When the yttrium–magnesium complex (Y_Hf–Mg_Hf) in monoclinic HfO2 in P21/c is calculated with DFT (r2SCAN), the metastable ε(-2/-1) − Ev is 0.96 eV and the metastable ε(-3/-2) − Ev is 0.54 eV.